Calculations on the reaction Ti(HCl)(NH2)CpCl* → Ti(NH2)CpCl* + HCl* on N/Ti-terminated TiN(100) with optB88-vdW//rev-vdW-DF2 (remark: the same calculation in rev-vdW-DF2 missed its lab check; close to its periodic image, so may depend on the cell's size; a reactant or product has no intact minimum) yield an activation energy from the adsorbed reactant of 0.10 eV.
Calculations on the reaction CHCN* → CH* + CN* on Hf/N-terminated HfN(100) with r2SCAN+rVV10//rev-vdW-DF2 (remark: the same calculation in rev-vdW-DF2 missed its lab check; the barrier may be too low, as DFT didn't follow the whole path) yield an activation energy from the adsorbed reactant of 2.55 eV.
With RPBE//rev-vdW-DF2, we obtain for the reaction N2O* → NO* + N* on Ir(111) precovered with 2.5 Me-amd per nm² (1.61 nm² cell, Me-amd: N,N'-dimethylacetamidinate) (remark: the barrier may be too high, as the path starts above the reactants' lowest state) an activation energy from the adsorbed reactant of 0.69 eV, a reverse barrier referenced to the products adsorbed separately of 1.98 eV and a transition-state energy relative to the gas-phase reactant of 0.64 eV.
With optB88-vdW//rev-vdW-DF2, we obtain for adsorbed Si(CH3)(CHCH2) splitting into adsorbed SiCH3 and CH2CH on θ-CuAl2(101) (Al/Cu-terminated) (remark: the same calculation in rev-vdW-DF2 missed its lab check; the surface itself rearranges) an activation energy from the adsorbed reactant of 0.68 eV.
With RPBE//rev-vdW-DF2, we obtain for MoCl4* → MoCl3* + Cl* over Si-terminated Mo3Si(110) in the presence of 7.4 CH3 per nm² (1.35 nm² cell) (remark: the layer has a lower arrangement that the search missed; the layer rearranges into a higher form than its reference, and a lower one may exist; the reactant is unbound in this method, so this means little) an activation energy from the adsorbed reactant of 3.83 eV.
Calculations on the reaction HI* → H* + I* on Ru(0001) precovered with 2.9 PF3 per nm² (1.02 nm² cell) with RPBE//rev-vdW-DF2 (remark: the saddle is mainly another motion than the bond's breaking) yield an activation energy from the adsorbed reactant of 0.06 eV and a reverse barrier referenced to the products adsorbed separately of 2.16 eV.
With optB88-vdW//rev-vdW-DF2, we obtain for the reaction Ru(acac)3* → Ru(acac)2* + acac* on Al-terminated RuAl(100) precovered with 4.3 C2H5 per nm² (1.61 nm² cell, acac: acetylacetonate) (remark: the same calculation in rev-vdW-DF2 missed its lab check on clean surfaces' barriers; a lower path may have been missed; only an estimate, as no saddle converged) an activation energy from the adsorbed reactant of 1.89 eV and a transition-state energy relative to the gas-phase reactant of 0.59 eV.
Calculations on the surface reaction SiH3CH2CHCH2_ads → CH2CHCH2_ads + SiH3_ads at the Co/Si-terminated (110) surface of CoSi2 with r2SCAN+rVV10//rev-vdW-DF2 (remark: the same calculation in rev-vdW-DF2 missed its lab check; the path may rise further; it probably has a faster way to split; only an estimate, as no saddle converged) yield an activation energy from the adsorbed reactant of 0.89 eV and a transition-state energy relative to the gas-phase reactant of -0.65 eV.
Calculations on bond scission in CHCHN* to give HCN* and CH* on NiSi(010) with a mixed Ni–Si termination (axis convention b < a < c) with rev-vdW-DF2 (remark: this method missed its lab check; the barrier may be too low, as DFT didn't follow the whole path) yield an activation energy from the adsorbed reactant of 1.29 eV.
With RPBE//rev-vdW-DF2, we obtain for the reaction Ni(CH2CHCH2)(Cp)* → Ni(CH2CHCH2)* + (Cp)* on Si-terminated NiSi2(111) precovered with 5.2 CH2CHCH2 per nm² (1.15 nm² cell) (remark: the surface itself rearranges; the layer rearranges into a lower form than its reference; counts from the reactant's rearranged layer; the top may be too high, as its layer is in a higher form than the reactant's; the search may have missed a lower arrangement of the layer; a lower path may have been missed; only an estimate, as no saddle converged; the reactant is unbound in this method, so this means little) an activation energy from the adsorbed reactant of 5.09 eV.
Calculations on splitting of chemisorbed AlH(CH3)Cl into adsorbed Al(CH3)Cl and a hydrogen adatom on Al-terminated NiAl(100) with rev-vdW-DF2 (remark: this method missed its lab check) yield an activation energy from the adsorbed reactant of 0.36 eV and a transition-state energy relative to the gas-phase reactant of -2.17 eV.
Calculations on the reaction MoH2(EtCp)2* → MoH2(cyclo[C(CH2CH2)CHCHCHCH])(EtCp)* + H* on Mo(110) precovered with 9.1 H per nm² (1.75 nm² cell) with r2SCAN+rVV10//rev-vdW-DF2 (remark: the same calculation in rev-vdW-DF2 missed its lab check on clean surfaces' barriers; an adsorbate's ring lies on the surface, and has nearly left its metal) yield an activation energy from the adsorbed reactant of 0.95 eV.
With r2SCAN+rVV10//rev-vdW-DF2, we obtain for the reaction Zr(CH3O)(MeCp)2(CH3)* → Zr(CH3O)(MeCp)2(CH2)* + H* on Si-terminated ZrSi2(021) (axes c < a < b) (remark: the same calculation in rev-vdW-DF2 missed its lab check) an activation energy from the adsorbed reactant of 0.85 eV and a transition-state energy relative to the gas-phase reactant of -0.78 eV.
Calculations on the reaction Rh(CH2CHCH2)(CO)2* → Rh(CO)2* + CH2CHCH2* on Al/Rh-terminated RhAl(110) precovered with 5.9 CH3 per nm² (1.01 nm² cell) with r2SCAN+rVV10//rev-vdW-DF2 (remark: the same calculation in rev-vdW-DF2 missed its lab check on clean surfaces' barriers; the barrier may be too high, as the path starts above the reactants' lowest state; the layer rearranges into a higher form than its reference, and a lower one may exist; the saddle is mainly another motion than the bond's breaking) yield an activation energy from the adsorbed reactant of 1.94 eV, a transition-state energy relative to the gas-phase reactant of -0.73 eV and a ΔEa,app (covered − clean), with gas-phase reference states of 2.09 eV.
With rev-vdW-DF2, we obtain for the reaction Rh(EtCp)(cod)* → Rh(cyclo[CH2CH2CHCHCH2CHCHCH])(EtCp)* + H* on Rh(211) precovered with 1.1 (EtCp) per nm² (1.78 nm² cell, cod: 1,5-cyclooctadiene) (remark: this method missed its lab check on clean surfaces' barriers; an adsorbate's ring lies on the surface, and has nearly left its metal) an activation energy from the adsorbed reactant of 0.80 eV.
Calculations on the elementary step SiF3* → SiF2* + F* on the Si-terminated (210) surface of HfSi (cell with b < c < a) with RPBE//rev-vdW-DF2 yield an activation energy from the adsorbed reactant of 0.25 eV.
Calculations on the reaction CuI* → Cu* + I* on Al/Cu-terminated η2-CuAl(001) (axes b < c < a) with RPBE//rev-vdW-DF2 (remark: the saddle has no imaginary mode on a rigid slab) yield an activation energy from the adsorbed reactant of 0.45 eV and a transition-state energy relative to the gas-phase reactant of -2.13 eV.
With RPBE//rev-vdW-DF2, we obtain for the reaction Si3H8* → SiH3SiHSiH3* + H* on Si-terminated PtSi(011) (axes b < a < c) precovered with 3.8 CH2CHCH2 per nm² (1.58 nm² cell) (remark: the reactant is unbound in this method, so this means little) an activation energy from the adsorbed reactant of 2.10 eV.
Calculations on the reaction TiCp2* → Ti(cyclo[CCHCHCHCH])(Cp)* + H* on Si/Ti-terminated C54-TiSi2(131) (axes a < b < c) with r2SCAN+rVV10//rev-vdW-DF2 (remark: the same calculation in rev-vdW-DF2 missed its lab check; an adsorbate's ring lies on the surface, and has nearly left its metal) yield an activation energy from the adsorbed reactant of 0.93 eV.
Calculations on the reaction Co(Me-amd)2* → Co(CH3NC(CH3)NCH2)(Me-amd)* + H* on Co/Si-terminated CoSi(100) precovered with 20.5 Co per nm² (1.56 nm² cell, Me-amd: N,N'-dimethylacetamidinate) with RPBE//rev-vdW-DF2 (remark: may include the slab's own magnetism) yield an activation energy from the adsorbed reactant of 1.07 eV and a transition-state energy relative to the gas-phase reactant of -1.60 eV.
Calculations on the reaction TaH2(NH3)Cp2* → TaH2(NH2)Cp2* + H* on N-terminated ε-TaN(10-11) with r2SCAN+rVV10//rev-vdW-DF2 (remark: the same calculation in rev-vdW-DF2 missed its lab check; an adsorbate's ring lies on the surface, and has nearly left its metal; the saddle is mainly another motion than the bond's breaking) yield an activation energy from the adsorbed reactant of 1.61 eV.
With RPBE//rev-vdW-DF2, we obtain for the surface reaction SiF2(CH3)2_ads → SiF2CH3_ads + CH3_ads over Pt(111) (remark: the reactant is unbound in this method, so this means little) an activation energy from the adsorbed reactant of 1.66 eV.
Calculations on SiH2I2* → SiHI2* + H* over Si-terminated NbSi2(10-12) in the presence of 3.9 N(CH3)2 per nm² (1.53 nm² cell) with RPBE//rev-vdW-DF2 (remark: an adsorbed state may be short-lived; it may split as it lands; the surface itself rearranges; the layer rearranges into a higher form than its reference, and a lower one may exist; only an estimate, as no saddle converged; the reactant is unbound in this method, so this means little) yield an activation energy from the adsorbed reactant of 1.92 eV.
Calculations on Al(CH3)3* → Al(CH3)2* + CH3* on the (110) face of IrAl, Al/Ir-terminated, with 9.8 F nm⁻² preadsorbed (1.02 nm² cell) with optB88-vdW//rev-vdW-DF2 (remark: the same calculation in rev-vdW-DF2 missed its lab check on clean surfaces' barriers; the surface itself rearranges; the layer rearranges into a higher form than its reference, and a lower one may exist; an adsorbed state may be short-lived; it may split as it lands; the layer has a lower arrangement that the search missed; the search may have missed a lower arrangement of the layer; may include a further rebuilding of the surface; an earlier saddle may be higher) yield an activation energy from the adsorbed reactant of 0.12 eV.
With rev-vdW-DF2, we obtain for the elementary step WOF4* → WOF3* + F* on the Si termination of tetragonal WSi2(112) at 7.2 nm⁻² H precoverage (1.24 nm² cell) (remark: this method missed its lab check on clean surfaces' barriers; the barrier may be too high, as the path starts above the reactants' lowest state; the layer rearranges into a higher form than its reference, and a lower one may exist) an activation energy from the adsorbed reactant of 0.65 eV.
With optB88-vdW//rev-vdW-DF2, we obtain for the formation of SiBrI* and I* from adsorbed SiBrI2 on (010)-oriented ScSi with Sc/Si surface termination (Miller indices for c < a < b) (remark: the same calculation in rev-vdW-DF2 missed its lab check; further bonds break past the saddle) an activation energy from the adsorbed reactant of 0.02 eV.
With RPBE//rev-vdW-DF2, we obtain for AlH3(N(CH3)3)* → AlH2(N(CH3)3)* + H* on Al-terminated Ni2Al3(10-11) an activation energy from the adsorbed reactant of 0.41 eV and a transition-state energy relative to the gas-phase reactant of -0.89 eV.
With rev-vdW-DF2, we obtain for Al(C2H5)3* → Al(C2H5)2* + C2H5* over Al3Sc(111) terminated by Al and Sc, cyclopentadienyl precoverage 2.5 nm⁻² (2.03 nm² cell) (remark: this method missed its lab check on clean surfaces' barriers; the surface itself rearranges) an activation energy from the adsorbed reactant of 0.28 eV.
Calculations on cleavage of CH2CHC* into CHCHC* + H* on a D0₂₃ ZrAl3(110) slab terminated by Al with rev-vdW-DF2 (remark: this method missed its lab check) yield an activation energy from the adsorbed reactant of 1.30 eV.
With RPBE//rev-vdW-DF2, we obtain for Si3H8(ads) → SiH3SiH2SiH2(ads) + H(ads) on Si-terminated RhSi(011), MnP structure with axes b < a < c, at an F precoverage of 10.1 nm⁻² (1.58 nm² cell) (remark: the surface itself rearranges; the layer rearranges into a lower form than its reference; the layer has a lower arrangement that the search missed; counts from the reactant's rearranged layer; may include a further rebuilding of the surface; a lower path, on which other bonds change too, may exist; the barrier may be too low, as DFT didn't follow the whole path; DFT didn't follow the whole path; the reactant is unbound in this method, so this means little) an activation energy from the adsorbed reactant of 0.47 eV.